DFT results

According to the study of doping limits (r2SCAN+rVV10, against HSE06's band edges), Sm₂SnI₂ in R3̄m, No. 166 has an n-type dopability limit below the conduction-band minimum (CBM) of -3.23 eV. According to the study of doping limits (r2SCAN+rVV10, against HSE06's band edges), AgCuHgSnSe4 in I-4 has an n-type dopability limit below the conduction-band minimum (CBM) of -0.18 eV and an EF − EV at the p-type doping limit of 0.14 eV. At the the study of doping limits (r2SCAN, against HSE06's band edges) level, Ag₂CdSiTe₃S in Cm, No. 8 shows an n-type dopability limit below the conduction-band minimum (CBM) of 0.67 eV, an EF − EV at the p-type doping limit of 0.01 eV and a minimum of the electron and hole doping limits of 0.01 eV. At the the study of doping limits (r2SCAN+rVV10, against HSE06's band edges) level, Hg₂ZnS₃ in Cc, No. 9 shows an n-type dopability limit below the conduction-band minimum (CBM) of -0.44 eV and an EF − EV at the p-type doping limit of 0.07 eV. At the the study of doping limits (r2SCAN, against HSE06's band edges) level, Sr5O4 in I4/m shows an n-type dopability limit below the conduction-band minimum (CBM) of 0.44 eV, an EF − EV at the p-type doping limit of -0.49 eV and a minimum of the electron and hole doping limits of -0.49 eV. According to the study of doping limits (r2SCAN+rVV10, against HSE06's band edges), TeS₂ (tellurium disulfide) in R3̄m, No. 166 has an n-type dopability limit below the conduction-band minimum (CBM) of 0.13 eV and an EF − EV at the p-type doping limit of 0.78 eV. At the the study of doping limits (r2SCAN+rVV10, against HSE06's band edges) level, CsAuSiSe3 in C2/m shows an n-type dopability limit below the conduction-band minimum (CBM) of 0.774 eV and an EF − EV at the p-type doping limit of -0.22 eV. At the the study of doping limits (r2SCAN+rVV10, against HSE06's band edges) level, Cd4ZnSe5 in R3m shows an n-type dopability limit below the conduction-band minimum (CBM) of -0.62 eV, an EF − EV at the p-type doping limit of -0.25 eV and a minimum of the electron and hole doping limits of -0.62 eV. At the the study of doping limits (r2SCAN+rVV10, against HSE06's band edges) level, monoclinic silver carbonate shows an n-type dopability limit below the conduction-band minimum (CBM) of 0.46 eV, an EF − EV at the p-type doping limit of -1.11 eV and a minimum of the electron and hole doping limits of -1.11 eV. At the the study of doping limits (r2SCAN+rVV10, against HSE06's band edges) level, monoclinic gallium(III) selenide shows an n-type dopability limit below the conduction-band minimum (CBM) of 0.084 eV and an EF − EV at the p-type doping limit of -0.08 eV. At the the study of doping limits (r2SCAN, against HSE06's band edges) level, chalcopyrite CuBSe₂ shows an n-type dopability limit below the conduction-band minimum (CBM) of 1.86 eV and an EF − EV at the p-type doping limit of -1.03 eV. At the the study of doping limits (r2SCAN+rVV10, against HSE06's band edges) level, ZnGeSbAs in Cc, No. 9 shows an n-type dopability limit below the conduction-band minimum (CBM) of 0.27 eV and an EF − EV at the p-type doping limit of -0.45 eV. At the the study of doping limits (r2SCAN+rVV10, against HSE06's band edges) level, Pb₂Sb₂Te₄S in P3̄m1, No. 164 shows an n-type dopability limit below the conduction-band minimum (CBM) of 0.372 eV and an EF − EV at the p-type doping limit of -0.18 eV. According to the study of doping limits (r2SCAN, against HSE06's band edges), Ag₂HgGeSeS₃ in Cm, No. 8 has an n-type dopability limit below the conduction-band minimum (CBM) of 0.07 eV and an EF − EV at the p-type doping limit of 0.29 eV. According to the study of doping limits (r2SCAN, against HSE06's band edges), wurtzite magnesium telluride in P6₃mc, No. 186 has an n-type dopability limit below the conduction-band minimum (CBM) of -0.05 eV and an EF − EV at the p-type doping limit of 0.13 eV. According to the study of doping limits (r2SCAN, against HSE06's band edges), PoO₂ (polonium dioxide) in Fm3̄m, No. 225 has an n-type dopability limit below the conduction-band minimum (CBM) of 0.57 eV and an EF − EV at the p-type doping limit of 1.60 eV. At the the study of doping limits (r2SCAN, against HSE06's band edges) level, alpha-GeTe in R3m shows an n-type dopability limit below the conduction-band minimum (CBM) of 0.69 eV and an EF − EV at the p-type doping limit of -0.41 eV. According to the study of doping limits (r2SCAN, against HSE06's band edges), Zn₂SnSiN₄ in Pmn2₁, No. 31 has an n-type dopability limit below the conduction-band minimum (CBM) of 0.18 eV and an EF − EV at the p-type doping limit of 0.79 eV. According to the study of doping limits (r2SCAN, against HSE06's band edges), iridarsenite (iridium diarsenide) has an n-type dopability limit below the conduction-band minimum (CBM) of -0.98 eV, an EF − EV at the p-type doping limit of -0.94 eV and a max(n-type doping limit below CBM, p-type doping limit above VBM) of -0.94 eV. According to the study of doping limits (r2SCAN, against HSE06's band edges), Ga2Al4O9 in P-3c1 has an n-type dopability limit below the conduction-band minimum (CBM) of 1.42 eV and an EF − EV at the p-type doping limit of 1.05 eV. At the the study of doping limits (r2SCAN, against HSE06's band edges) level, Sn4(C2O4)(PO4)2 in P21/c shows an n-type dopability limit below the conduction-band minimum (CBM) of 0.86 eV. At the the study of doping limits (r2SCAN+rVV10, against HSE06's band edges) level, CsPrZnTe₃ in Cmcm, No. 63 shows an n-type dopability limit below the conduction-band minimum (CBM) of 0.24 eV, an EF − EV at the p-type doping limit of -0.03 eV and a max(n-type doping limit below CBM, p-type doping limit above VBM) of 0.24 eV. At the the study of doping limits (r2SCAN+rVV10, against HSE06's band edges) level, ZrOTe in P4/nmm, No. 129 shows an n-type dopability limit below the conduction-band minimum (CBM) of -0.41 eV, an EF − EV at the p-type doping limit of -0.45 eV and a minimum of the electron and hole doping limits of -0.45 eV. At the the study of doping limits (r2SCAN+rVV10, against HSE06's band edges) level, Ge₃As₂Te₆ in R3̄m, No. 166 shows an n-type dopability limit below the conduction-band minimum (CBM) of 0.66 eV and an EF − EV at the p-type doping limit of -0.11 eV.